Simulation summary

With DFT (PBEsol), we obtain for tetragonal WIrO4 (I41md) (under uniaxial strain of -0.8% in the [100] direction) a DOS within ~0.4 eV of E_F of 0.462 states/eV per atom, an E_strained − E_unstrained of 0.763 meV/atom and an axial stress under uniaxial loading (tensile positive) of -2.476 GPa.
With DFT (PBEsol), we obtain for half-Heusler TiNiGe (F-43m) (+1.6% uniaxial strain along [111]) a CBM effective mass of 0.89 m_0.
With MACE-MPA-0+D3(BJ) (machine-learned potential), we obtain for R-niobia (-2% isotropic strain within the (010) plane) an E_strained − E_unstrained of 9.185 meV/atom and a mean in-plane stress (negative in compression) of -5.274 GPa.
With DFT-LDA, we obtain for Mn2SnAl (P4/mmm) a DOS within ~0.2 eV of E_F of 0.910 states/eV per atom, an average Fermi velocity of 2.929 10⁵ m/s, a spin polarisation in the vicinity of the Fermi level of -42.36 % and a max. atomic spin moment m_s of 2.642 μB.
Calculations on Pd2Si (P-62m) with AM05 (remark: doubtful: it includes the strain energy of another functional's geometry) yield a formation energy from the elements of -0.78 eV atom⁻¹. Measurements on it find a formation enthalpy of -240 kJ/mol, or -0.828 eV/atom (298 K).
With PET-MAD-S 1.6 (machine-learned potential), we obtain for monoclinic BiAgCa2S4 (P2/m) a cell volume per atom of 23.0 Å³/atom.
With DFT (PBEsol), we obtain for tetragonal AuCsBr2I (I4/mmm) an elastic tensor component C33 of 34.21 GPa, an elastic tensor component C44 of 0.87 GPa and a ν_H of 0.372.
With r2SCAN meta-GGA, we obtain for hexagonal SnFe4C2Se (P-6m2) (constrained to the V4SnC2Se lattice) a total magnetic moment per atom of 1.02 μB/atom.
With r2SCAN meta-GGA, we obtain for cubic potassium hexafluoropalladate(IV) (K2PdF6) (Fm-3m) a bulk modulus B_0 of 24 GPa.
Calculations on HgAlSbSe (R3m) with PET-OMat-S (machine-learned potential) yield a formation energy from the elements of -0.25 eV atom⁻¹.
Calculations on HfSnSe4 (C2/m) (on the lattice of HfSnS4) with r2SCAN+D3(BJ) (remark: doubtful) yield a DOS within ~0.2 eV of E_F of 0.162 states/eV per atom.
With DFT (PBEsol), we obtain for trigonal In2NiAu (P3m1) a mass density of 10.68 g/cm3, a mean NN distance of 2.642 Å, a lattice constant a of 3.234 Å, a c of 8.333 Å and a ⟨d_NN⟩ (Ni site, 6-fold coordination) of 2.572 Å.
Calculations on tetragonal AlCo4Ni3 (P4/mmm) with r2SCAN meta-GGA yield a mass density of 8.305 g/cm3, a mean NN distance of 2.428 Å, a lattice constant a of 3.434 Å, a c of 7.440 Å and a ⟨d_NN⟩ (Ni site, 8-fold coordination) of 2.472 Å.
With HSE06 hybrid DFT, we obtain for hexagonal RhSrO3 (P63/mmc) a wavenumber of the lowest-lying optical phonon at the Brillouin zone centre (negative if imaginary) of -618.1 cm^-1.
With r2SCAN+rVV10, we obtain for rhombohedral InZr2B (R-3m) a formation energy from the elements of -0.54 eV atom⁻¹.
Calculations on monoclinic NpNa5O6 (C2/m) (+2.25% isotropic strain within the (100) plane) with PBEsol+D3(BJ)+SOC yield a calculated band gap of 1.07 eV.
Calculations on Ga2Al2N3P (R3m) (-1% biaxial strain in the (0001) plane) with r2SCAN meta-GGA yield a DOS within ~0.2 eV of E_F of 0.086 states/eV per atom, an E_strained − E_unstrained of 2.959 meV/atom and a mean in-plane stress (negative in compression) of -3.489 GPa.
With PBE0-1/3, we obtain for CrSi2 (Fddd) (+2.25% shear strain between [010] and [100]) an onset energy of strong light absorption (abs. coeff. 10/μm) of 2.422 eV, a reflectance (589 nm) of 45.04 %, an index of refraction at 589 nm of 5.081, an extinction coefficient κ (λ = 589 nm) of 0.018, an index of refraction at 193 nm of 4.412 and an extinction coefficient κ (λ = 193 nm) of 2.837. In the lab, CrSi2 (P6222) shows a refractive index of 0.946 (at 163.1 nm, polycrystalline film, synchrotron ellipsometry).
Calculations on BaIrO3 (P63/mmc) with WC yield a DOS within ~0.2 eV of E_F of 0.476 states/eV per atom.
Calculations on tetragonal zircon bismuth orthovanadate (I41/amd) (+0.8% isotropic strain within the (100) plane) with DFT (PBEsol) yield a harmonic average of the effective mass of holes over crystal directions of 0.788 m_0, an E_strained − E_unstrained of 1.383 meV/atom and a mean in-plane stress (negative in compression) of 2.189 GPa.
With DFT-LDA, we obtain for monoclinic Al4In2N3P3 (Cm) (remark: doubtful) a DOS within ~0.4 eV of E_F of 0.041 states/eV per atom.
Calculations on tetragonal Zn2Pb2SeTe3 (P-4m2) (constrained to the Cd2Zn2SeTe3 lattice) with TASK yield a calculated band gap of 0.79 eV.
With r2SCAN meta-GGA, we obtain for ZnHfN2 (P3m1) a bulk modulus B_0 of 201 GPa.
Calculations on orthorhombic FePtCo4 (Pmm2) with DFT (PBEsol) yield a formation energy from the elements of -0.02 eV atom⁻¹.
With HSE06 hybrid DFT, we obtain for orthorhombic Al4AgPt2Ir (Pmmm) a formation energy from the elements of -0.82 eV atom⁻¹.
With DFT (PBEsol), we obtain for an ultrathin sheet of As2Sb2STe5 a formation energy from the elements of -0.05 eV atom⁻¹.
With HSE06 hybrid DFT, we obtain for KBiSSe (Cm) a formation energy from the elements of -0.83 eV atom⁻¹.
Calculations on Cd2Be3Se5 (I-4m2) with HSE06 hybrid DFT yield a mass density of 5.044 g/cm3, a mean NN distance of 2.339 Å, a lattice constant a of 3.848 Å, a c of 28.76 Å and a ⟨d_NN⟩ (Se site, 4-fold coordination) of 2.412 Å.
Calculations on Sc6TeO12 (R-3) (at 8 GPa) with HSE06 hybrid DFT yield a relative change in volume ΔV/V_0 of -4.029 %.
With DFT (PBEsol), we obtain for MnSe (P63/mmc) (spins up-up-down-down) a total magnetic moment per atom of 0.00 μB/atom.
Calculations on trigonal GaInNSb (P3m1) with DFT-LDA yield a wavenumber of the lowest-lying optical phonon at the Brillouin zone centre (negative if imaginary) of 52.73 cm^-1.
With HSE06 hybrid DFT, we obtain for rhombohedral SnCdK2I6 (R3) (+2% isotropic strain within the (0001) plane) a calculated minimum vertical band gap of 2.340 eV, a harmonic average of the effective mass of holes over crystal directions of 0.755 m_0, an E_strained − E_unstrained of 2.678 meV/atom and a mean in-plane stress (negative in compression) of 0.503 GPa.